Calculated properties

Within TASK, Zn substituting for Si near the a-SiO2/a-InGaZnO4 interface (within a-SiO2, 2.3 Å beyond interface 1, first shell of 4 O) (remark: one site in one model; the same calculation in HSE06 missed its lab check) is found to have an E_t − E_v (-1/-2), a-InGaZnO4 of 1.74 eV.